Computed values

When CsPbF3(100) with a Li(100) overlayer is calculated with r2SCAN+rVV10, the minimum distance across the interface d_min is 1.80 Å and the interface dipole (ID) is 0.158 eV.
When cubic PbTiO3(100) with a Pd(100) overlayer is calculated with r2SCAN+rVV10, the minimum distance across the interface d_min is 2.13 Å and the interface dipole (ID) is 0.818 eV.
We ran r2SCAN+rVV10 on AgScO2(01-12) with a cubic NbN(100) overlayer and found that its minimum distance across the interface d_min is 2.02 Å and its interface dipole (ID) is -0.966 eV.
When Fm-3m ScAs(100) on P42/nmc Zn3P2(001) is calculated with r2SCAN+rVV10, the minimum distance across the interface d_min is 2.44 Å and the interface dipole (ID) is 1.11 eV.
When CoAl2O4(110) with a MnAl(001) overlayer, coincidence cell 2 is calculated with r2SCAN+rVV10, the minimum distance across the interface d_min is 2.04 Å and the interface dipole (ID) is -0.556 eV.
We ran r2SCAN+rVV10 on Bi2OS2(001) with a Ta4AlC3(0001) overlayer and found that its minimum distance across the interface d_min is 2.39 Å and its interface dipole (ID) is 0.812 eV.
We ran r2SCAN+rVV10 on CuScO2(11-20) with a Mg(0001) overlayer, coincidence cell 3 and found that its minimum distance across the interface d_min is 2.07 Å and its interface dipole (ID) is 1.44 eV.
We ran r2SCAN+rVV10 on Fm-3m Pt(111) on Pmn21 Te2SO7(110) and found that its minimum distance across the interface d_min is 2.06 Å and its interface dipole (ID) is -0.520 eV.
We ran r2SCAN+rVV10 on P63/mmc Mo2GaC(0001) on I-42d ZnGeAs2(110) and found that its minimum distance across the interface d_min is 2.46 Å and its interface dipole (ID) is 0.203 eV.
We ran r2SCAN+rVV10 on Pm-3m PrMg(110) on Pnma SrZrO3(010) and found that its minimum distance across the interface d_min is 2.43 Å and its interface dipole (ID) is 1.05 eV.
When SrTiO3(100) with a LaCu2(10-11) overlayer is calculated with r2SCAN+rVV10, the minimum distance across the interface d_min is 2.51 Å and the interface dipole (ID) is -0.798 eV.
We ran r2SCAN+rVV10 on LuTaO4(11-1) with a Ti9Se2(010) overlayer and found that its minimum distance across the interface d_min is 2.00 Å and its interface dipole (ID) is 0.181 eV.
We ran r2SCAN+rVV10 on Pm-3m YB6(110) on P-4m2 InGaAs2(001) [zincblende (100)], fit 4 and found that its minimum distance across the interface d_min is 2.06 Å and its interface dipole (ID) is 1.21 eV.
We ran r2SCAN+rVV10 on K2HgO2(101) with a CuAl2(101) overlayer, coincidence cell 4 and found that its minimum distance across the interface d_min is 1.70 Å and its interface dipole (ID) is 3.38 eV.
When trigonal GeO2(10-11) with a SmRh(110) overlayer is calculated with r2SCAN+rVV10, the minimum distance across the interface d_min is 2.24 Å.
When FeS2(100) with an α-W(111) overlayer is calculated with r2SCAN+rVV10, the minimum distance across the interface d_min is 2.22 Å and the interface dipole (ID) is -0.358 eV.
We ran r2SCAN+rVV10 on C2/m NbAs2(20-1) on P-3m1 CaMg2N2(10-11) and found that its minimum distance across the interface d_min is 2.64 Å and its interface dipole (ID) is 1.80 eV.
We ran r2SCAN+rVV10 on Ca2GeO4(010) with a Pd(100) overlayer and found that its minimum distance across the interface d_min is 2.16 Å and its interface dipole (ID) is 1.94 eV.
When Sc2S3(001) with a FePt(100) overlayer is calculated with r2SCAN+rVV10, the minimum distance across the interface d_min is 2.44 Å and the interface dipole (ID) is 0.687 eV.
We ran r2SCAN+rVV10 on BiAlO3(11-20) with a TiRu(110) overlayer and found that its minimum distance across the interface d_min is 1.97 Å and its interface dipole (ID) is -0.502 eV.
When cubic GeTe(100) with a ZrSi2(001) overlayer, coincidence cell 4 is calculated with r2SCAN+rVV10, the minimum distance across the interface d_min is 2.35 Å and the interface dipole (ID) is -0.0233 eV.
When Mg4Ta2O9(0001) with a Nb2AlC(0001) overlayer is calculated with r2SCAN+rVV10, the minimum distance across the interface d_min is 2.16 Å and the interface dipole (ID) is 3.62 eV.
We ran r2SCAN+rVV10 on SiO2(001) [P41212] with a TiW(100) [bcc (100)] overlayer and found that its minimum distance across the interface d_min is 1.87 Å.
We ran r2SCAN+rVV10 on cubic CdS(110) with a TiC(100) overlayer and found that its minimum distance across the interface d_min is 2.41 Å and its interface dipole (ID) is -0.869 eV.
When AgGaSe2(101) with a Ta(110) overlayer is calculated with r2SCAN+rVV10, the minimum distance across the interface d_min is 2.56 Å and the interface dipole (ID) is -0.0785 eV.
We ran r2SCAN+rVV10 on BeTe(110) with a SrTl(110) overlayer and found that its minimum distance across the interface d_min is 3.19 Å and its interface dipole (ID) is -1.00 eV.
When Cu2CdSiTe4(110) with a Cu3Sn(100) overlayer is calculated with r2SCAN+rVV10, the minimum distance across the interface d_min is 2.34 Å and the interface dipole (ID) is -0.155 eV.
When CrSi2(10-10) with a SiC2N4(100) overlayer is calculated with r2SCAN+rVV10, the minimum distance across the interface d_min is 1.83 Å.
We ran r2SCAN+rVV10 on BeS(110) with a Bi(01-12) overlayer and found that its minimum distance across the interface d_min is 3.46 Å and its interface dipole (ID) is -0.0689 eV.
We ran r2SCAN+rVV10 on C2/m Nb2Se(100) on F-43m VFeSb(110) and found that its minimum distance across the interface d_min is 2.35 Å and its interface dipole (ID) is -0.0695 eV.
We ran r2SCAN+rVV10 on CuCrO2(1-102) with a FePt(001) overlayer and found that its minimum distance across the interface d_min is 1.92 Å and its interface dipole (ID) is 0.611 eV.
When PtS(112) with a NbAu2(10-10) overlayer is calculated with r2SCAN+rVV10, the minimum distance across the interface d_min is 2.42 Å and the interface dipole (ID) is -1.08 eV.